First-principles data

SevenNet-l3i5 (machine-learned potential) predicts that monoclinic TiHf₂C₃ (No. 10) has a formation energy of -0.9 eV per atom.
DFT-PBEsol predicts that cubic Zr₄CN₃ (No. 221) has a volume of 12 Å³ per atom.
DFT-r2SCAN predicts that the BC8 carbon (001) surface (6.7 Å film, hydrogen-capped) has an electron affinity of 0.6 eV.
PBEsol+D3 gives CaMgAsI (Pmm2) a calculated widest gap near the Fermi level of 1.116 eV and a calculated gap between filled and empty levels of 1.116 eV.
DFT-HSE06 gives a two-dimensional structure of MnP₂SnSe₆ an electron affinity of 3.8 eV.
PBE+U gives the (001) surface of rutile VO2 (P42/mnm) (5.7 Å film) (remark: doubtful: it includes the strain energy of another functional's geometry) a surface energy of 0.5 J/m².
HSE06@PBE gives a two-dimensional structure of orthorhombic antimony trisulfide (2 layers) a calculated smallest direct gap of 2.113 eV. When bulk Sb2S3 (Pnma) is measured, the smallest direct gap is 1.72 eV (single crystal, direct, optical absorption).
PET-OMat-S+D3(BJ) (machine-learned potential) predicts that the neutral Li interstitial (Liᵢ) in rhombohedral GaIn₃N₄ (No. 160) (32-atom cell, from the pure elements) has a formation energy of -0.6 eV.